{"formula": "Sc5Sb4Se", "sg": "Immm, orthorhombic", "case": "neutral scandium self-interstitial (Sc_{i}), 30-atom supercell", "xc": "r2SCAN meta-GGA", "electronic DOS in a window of about ±0.4 eV centered on the Fermi energy [states/eV per atom]": 0.470}